First-principles data

Si(001)-(2×1) surface terminated with hydrogen except at the reaction site, band of the symmetric Si-H stretch of SiH3 bonded to Ge (one mode per cell) at the reacting site after the step SiH3Cl(g) → SiH3* + Cl* (at neighbouring atoms of two dimers in one row (bare Ge and bare Ge)), 2.4 nm² cell by rev-vdW-DF2 (remark: the product may have lower forms) => harmonic normal-mode frequency 2134 cm^-1